DFT results

formula, space group, method, inverse screening length [Å⁻¹]
LiBaAl3N4, P42/m, a fit to the RPA's screening (on r2SCAN's bands), 1.35
PbZrO3, #62, a fit to the RPA's screening (on r2SCAN's bands), 1.37
Ca2Y2Te5, P-3m1, a fit to the RPA's screening (on r2SCAN's bands), 1.18
K4Li2Ba3Mg3H18, #164, a fit to the RPA's screening (on r2SCAN's bands), 1.18